Simulation summary

CdHgZn4S6 (P3m1), neutral S vacancy (site 1 of 6), 36-atom cell, from the pure elements | MACE-MPA-0+D3(BJ) (machine-learned potential) | defect formation energy: 1.3 eV
V2CS (R-3m), neutral v_{C} defect, supercell size: 28 atoms, reference: pure elements | r²SCAN+D3(BJ) | defect formation energy: 2.2 eV
ZrTa2AlC2 (P63/mmc), neutral V_{Al} defect, supercell size: 48 atoms, reference: pure elements | PBEsol | defect formation energy: 3.5 eV
In7As3Sb4 (Cm), neutral V_{In} defect (site 6 of 7), supercell size: 42 atoms, reference: pure elements | LDA (remark: doubtful: it includes the strain energy of another functional's geometry) | defect formation energy: 2.4 eV
Cd4Hg2SSe5 (R3), neutral V_{Cd} defect (site 1 of 2), supercell size: 24 atoms, reference: pure elements | r2SCAN | defect formation energy: 3.8 eV
Nb2Pt9Al (P4/mmm), neutral Pt vacancy (site 1 of 4), 24-atom cell, from the pure elements | PET-OMAD-S (machine-learned potential) | defect formation energy: 1.8 eV
Pd12AuIn3 (P4/mmm), neutral V_{In} defect (site 1 of 2), supercell size: 32 atoms, reference: pure elements | r²SCAN+SOC (remark: doubtful: it includes the strain energy of another functional's geometry) | defect formation energy: 3.4 eV
Sc3Cu4Sn2 (P31m), neutral V_{Cu} defect (6-fold site), supercell size: 27 atoms, reference: pure elements | OFR2 (remark: doubtful: it includes the strain energy of another functional's geometry) | defect formation energy: 1.5 eV
Pb6SnSSe6 (Cm), neutral V_{Se} defect (site 2 of 6), supercell size: 42 atoms, reference: pure elements | r2SCAN | defect formation energy: 2.5 eV
YCuP (P63/mmc), neutral P vacancy, 24-atom cell, from the pure elements | r2SCAN | defect formation energy: 4.4 eV
Nb2WCo9 (P4/mmm), neutral W_{Co} defect (site 1 of 4), supercell size: 48 atoms, reference: pure elements | r2SCAN | defect formation energy: 1.0 eV
Ca2GeP2 (Cmc21), neutral P-on-Ge antisite, 30-atom cell, from the pure elements | LDA (remark: doubtful: it includes the strain energy of another functional's geometry) | defect formation energy: 0.5 eV
Zr2Ga (P63/mmc), neutral Ga vacancy, 36-atom cell, Ga-rich | r²SCAN+SOC (remark: doubtful: it includes the strain energy of another functional's geometry) | defect formation energy: 3.7 eV
CsK3Au2Sb2 (Pm), neutral V_{Au} defect, supercell size: 32 atoms, reference: pure elements | HSE06 (remark: doubtful: it includes the strain energy of another functional's geometry) | defect formation energy: 1.5 eV
InGa3Al3As7 (R3m), neutral Al-on-As antisite (site 3 of 7), 42-atom cell, from the pure elements | r2SCAN | defect formation energy: 2.9 eV
SrPb3Ti4O12 (Amm2), neutral V_{Pb} defect (site 1 of 3), supercell size: 40 atoms, reference: pure elements | OFR2 (remark: doubtful: it includes the strain energy of another functional's geometry) | defect formation energy: 4.2 eV
RuNi6Zn (P4/mmm), neutral H_{i} defect, supercell size: 32 atoms, reference: pure elements | optB86b-vdW (remark: doubtful: it includes the strain energy of another functional's geometry) | defect formation energy: 0.0 eV
W2Fe3P (P63/mmc), neutral Fe_{P} defect, supercell size: 36 atoms, reference: pure elements | r2SCAN | defect formation energy: 1.1 eV
IrPTe (P213), neutral P_{Ir} defect, supercell size: 24 atoms, reference: pure elements | LAK (remark: doubtful: it includes the strain energy of another functional's geometry) | defect formation energy: 4.1 eV
Ge7Si4C (Cm), neutral H_{i} defect, supercell size: 36 atoms, reference: pure elements | HSE06 (remark: doubtful: it includes the strain energy of another functional's geometry) | defect formation energy: -0.6 eV
Mo2VSe6 (Cm), neutral vanadium interstitial, supercell size: 27 atoms, reference: pure elements | MACE-MPA-0 (machine-learned potential) (remark: doubtful: it includes the strain energy of another functional's geometry) | defect formation energy: 1.0 eV
MgIn2Ga9 (P4/mmm), neutral In_{Ga} defect (site 1 of 4), supercell size: 24 atoms, reference: pure elements | PBEsol | defect formation energy: 0.3 eV
CeIrSb (Pnma), neutral V_{Ce} defect, supercell size: 24 atoms, reference: pure elements | r2SCAN | defect formation energy: 3.8 eV
AuSb2F12 (P-1), neutral H_{i} defect, supercell size: 30 atoms, reference: pure elements | r²SCAN+D3(BJ) (remark: doubtful: it includes the strain energy of another functional's geometry) | defect formation energy: -1.5 eV